Simulation summary

According to MACE-MPA-0 (machine-learned potential), a neutral vacant Ge site (site 2 of 2) in monoclinic GeBiSbTe4 in C2/m (42 atoms per supercell, pure elements as reference) (remark: doubtful: it includes the strain energy of another functional's geometry) has a ΔEf of 0.51 eV.
According to PBE0@PBE, the (11-20) facet of rhombohedral ordered AlP0.5Sb0.5 in R3m (12.4 Å thick film) has an E_vac − E_VBM of 5.56 eV.